DFT results

At the scalar-relativistic LDA level, a free pair of neutral krypton and rubidium atoms (lowest electronic state found, relative to the separated-atom limit) (remark: not checked against measurements) shows an interatomic potential energy U(r) at r = 0.3 Å of 8479.0 eV, an interatomic potential energy U(r) at r = 0.35 Å of 5732.7 eV, an interatomic potential energy U(r) at r = 0.4 Å of 3968.5 eV, an interatomic potential energy U(r) at r = 0.45 Å of 2856.3 eV, an interatomic potential energy U(r) at r = 0.5 Å of 2133.7 eV and an interatomic potential energy U(r) at r = 0.6 Å of 1157.6 eV.